Computed values

crystal	space group	case	observed	method	remark	result
tetragonal ScLa2Y	I-4m2	-	-	PBEsol	doubtful	ρab (phonon-limited, 300 K) 143.9 uOhm cm; ρph(300 K) along c 173.0 uOhm cm; total EPC strength λ 2.056; electron mean free path at 300 K 0.839 nm
post-perovskite CaSnO3	-	+1% axial strain in the [100] direction	-	r2SCAN	without LO-TO splitting	highest-frequency Γ mode without LO–TO splitting 693 cm^-1
tetragonal IrCoCuAl3	P4mm	-	-	HSE06	-	D(E) averaged from about 0.4 eV below to about 0.4 eV above EF 0.186 states/eV per atom; spin polarisation in the vicinity of the Fermi level -22.44 %; largest atomic spin magnetic moment 1.202 μ_B
rhombohedral SnGeTe3	R-3	-	-	TASK	-	calculated bandgap 0.00 eV
wurtzite BeS	-	-	BeS (F-43m): band gap = 5.5 eV	TASK	-	calculated bandgap 4.79 eV
orthorhombic Na2AgCl3	Immm	-	-	AFQMC	-	cohesive energy 3.175 eV/atom
calcium ferrite-type SrIn2O4	-	ε = +2.4% along [001], all other strain components zero	-	r2SCAN+rVV10	-	strain energy 5.708 meV per atom; uniaxial stress (tension positive) 5.708 GPa
Sc6RuP2	P-62m	-	-	r2SCAN+D3(BJ)-ATM	-	atomic volume 19.0 A^3/atom